Calculated properties

According to HSE06 on r²SCAN geometries, a Zn atom (bonded to 4 O; 2.85 Å from the defect) at an O vacancy (charge +2; the missing O was bonded to 1 Ga and 2 Zn; nearest metals Zn at 2.6 Å, Zn at 2.8 Å, Zn at 2.9 Å, Ga at 2.9 Å and Ga at 3.5 Å) in glassy InGaZnO4 (remark: such values missed their lab check; a learned potential made the glass) has an electric quadrupole interaction constant C_Q(⁶⁷Zn) of -24.0 MHz.